r2SCAN+rVV10 run on RbKPbSnBr2Cl4 in P21/m finished: calculated density = 4.18 g/cm^3, formation energy with respect to competing phases = 21 meV/atom, cohesive energy (E_coh) = 3.27 eV per atom
r2SCAN run on Ti2Si in Immm, no. 71 finished: calculated density = 4.49 g/cm^3, formation energy with respect to competing phases = 205 meV/atom, cohesive energy (E_coh) = 5.19 eV per atom, density of states at the Fermi energy = 0.59 per eV per atom
r2SCAN+U run on Cu3VO4 in I-42m finished: calculated density = 5.40 g/cm^3
r2SCAN run on LaAcCoAlO6 in R3, no. 146, no spin finished: calculated density = 8.13 g/cm^3, cohesive energy (E_coh) = 6.35 eV per atom
r2SCAN run on In2VO4(PO4) in Amm2 finished: calculated density = 4.74 g/cm^3, formation energy with respect to competing phases = 16 meV/atom, cohesive energy (E_coh) = 5.22 eV per atom
r2SCAN run on In3AlO6 in Pnma, no. 62 finished: calculated density = 6.13 g/cm^3, formation energy with respect to competing phases = 73 meV/atom, cohesive energy (E_coh) = 4.93 eV per atom
r2SCAN run on Hf3N4 in Pnma, no. 62 finished: calculated density = 12.00 g/cm^3, formation energy with respect to competing phases = 83 meV/atom, cohesive energy (E_coh) = 7.30 eV per atom [measured: Hf3N4 (cubic (c-Hf3N4), I-43d): density = 13.06 g/cm³]
r2SCAN run on Ge9N10 in P6_3/m, no. 176 finished: calculated density = 4.46 g/cm^3, formation energy with respect to competing phases = 104 meV/atom, cohesive energy (E_coh) = 4.40 eV per atom
r2SCAN run on CoOsO4 in C2/m, no. 12 finished: calculated density = 9.13 g/cm^3, cohesive energy (E_coh) = 5.22 eV per atom
r2SCAN+U run on Nb9Cu6Pb6O in Immm finished: calculated density = 9.63 g/cm^3, density of states at the Fermi energy = 0.52 per eV per atom
r2SCAN run on AlTi3N4 in Pm-3m, no. 221 finished: calculated density = 5.07 g/cm^3, formation energy with respect to competing phases = 169 meV/atom, cohesive energy (E_coh) = 6.30 eV per atom, density of states at the Fermi energy = 0.37 per eV per atom
r2SCAN run on CrZr3N6 in Cmc2_1, no. 36 finished: calculated density = 5.70 g/cm^3, formation energy with respect to competing phases = 86 meV/atom, cohesive energy (E_coh) = 6.28 eV per atom
r2SCAN run on FeSn22SbO48 in Cmm2, no. 35 finished: calculated density = 6.83 g/cm^3, formation energy with respect to competing phases = 5 meV/atom, cohesive energy (E_coh) = 4.83 eV per atom
r2SCAN+rVV10 run on HgCd5Te2Se4 in C2, no. 5 finished: calculated density = 6.06 g/cm^3, formation energy with respect to competing phases = 33 meV/atom, cohesive energy (E_coh) = 2.50 eV per atom
r2SCAN run on Zn3Ga6Ge3As4P8 in C2, no. 5 finished: calculated density = 4.57 g/cm^3, formation energy with respect to competing phases = 7 meV/atom, cohesive energy (E_coh) = 3.37 eV per atom
r2SCAN run on AlB4C6N2 in Amm2 finished: calculated density = 2.01 g/cm^3, formation energy with respect to competing phases = 193 meV/atom, cohesive energy (E_coh) = 6.74 eV per atom
r2SCAN run on CuSbSe in Cm, no. 8 finished: calculated density = 5.59 g/cm^3, formation energy with respect to competing phases = 32 meV/atom, cohesive energy (E_coh) = 3.12 eV per atom
r2SCAN+D4 run on Sc2TiC2Bi2 in R-3m, no. 166 finished: calculated density = 7.33 g/cm^3, formation energy with respect to competing phases = 125 meV/atom, density of states at the Fermi energy = 0.24 per eV per atom
r2SCAN run on beta-Gd2B4O9 finished: calculated density = 5.88 g/cm^3, formation energy with respect to competing phases = -2 meV/atom, cohesive energy (E_coh) = 6.93 eV per atom
r2SCAN run on Ir3Be2Al in P-3m1, no. 164 finished: calculated density = 14.64 g/cm^3, formation energy with respect to competing phases = 30 meV/atom, cohesive energy (E_coh) = 6.16 eV per atom, density of states at the Fermi energy = 0.37 per eV per atom
r2SCAN+rVV10 run on GdHg7Zn8PSe8S7 in Cm, no. 8 finished: calculated density = 6.55 g/cm^3, formation energy with respect to competing phases = 119 meV/atom, cohesive energy (E_coh) = 2.80 eV per atom
PBEsol run on MgTeO3 in Pnma, no. 62 finished: calculated density = 5.58 g/cm^3, formation energy with respect to competing phases = 32 meV/atom
r2SCAN run on K2InIO6 in Fm-3m finished: calculated density = 5.29 g/cm^3, formation energy with respect to competing phases = 35 meV/atom, cohesive energy (E_coh) = 3.50 eV per atom
r2SCAN run on Ti6TlB11 in R3m finished: calculated density = 5.75 g/cm^3, formation energy with respect to competing phases = 34 meV/atom, cohesive energy (E_coh) = 6.46 eV per atom, density of states at the Fermi energy = 0.14 per eV per atom
r2SCAN run on CdPtO3 in Pnma, no. 62 finished: calculated density = 10.29 g/cm^3, formation energy with respect to competing phases = 96 meV/atom, cohesive energy (E_coh) = 3.88 eV per atom
r2SCAN+D4 run on VO2(IO3) in Cc, no. 9 finished: calculated density = 4.45 g/cm^3, formation energy with respect to competing phases = 33 meV/atom
r2SCAN+rVV10 run on ScGaS3 in P31c, no. 159 finished: calculated density = 3.19 g/cm^3, formation energy with respect to competing phases = 29 meV/atom, cohesive energy (E_coh) = 4.78 eV per atom
r2SCAN run on NaInSe in Cmcm finished: calculated density = 4.38 g/cm^3, formation energy with respect to competing phases = 24 meV/atom, cohesive energy (E_coh) = 2.88 eV per atom, density of states at the Fermi energy = 0.01 per eV per atom
r2SCAN+rVV10 run on Ca2YO3 in I4/mmm finished: calculated density = 4.43 g/cm^3, formation energy with respect to competing phases = 73 meV/atom, cohesive energy (E_coh) = 6.09 eV per atom, density of states at the Fermi energy = 0.19 per eV per atom
r2SCAN run on Na6Li2MnO6 in R-3 finished: calculated density = 3.01 g/cm^3, formation energy with respect to competing phases = 223 meV/atom, cohesive energy (E_coh) = 3.51 eV per atom
r2SCAN run on Ba2FePdCuZnAs4 in Pccm, no. 49 finished: calculated density = 6.55 g/cm^3, formation energy with respect to competing phases = 49 meV/atom, cohesive energy (E_coh) = 3.69 eV per atom, density of states at the Fermi energy = 0.32 per eV per atom
r2SCAN+rVV10 run on Cs3Ga2BTe2S4 in C2/c, no. 15 finished: calculated density = 3.49 g/cm^3, formation energy with respect to competing phases = 85 meV/atom, cohesive energy (E_coh) = 3.67 eV per atom